AgCl₅RbSc (C2/c, #15) / r2SCAN+rVV10 / average Bader volume of Rb: 27.9 Å3 / average Bader volume of Ag: 24.1 Å3 / average Bader volume of Sc: 9.6 Å3 / average Bader volume of Cl: 31.5 Å3
Au₄Ba₃Ca (P4/mmm, #123) / r2SCAN / closest Au–Au contact distance: 3.03 angstrom / nearest-neighbour Ca–Au distance: 3.15 angstrom / nearest-neighbour Ba–Au distance: 3.42 angstrom